Calculated properties

r2SCAN run on 3C-SiC in F-43m, Al on C's site, charge +1, 2 unpaired electrons (remark: rough, as its electronic state depends on the k-points) finished: off-center displacement of Al = 0.05 Å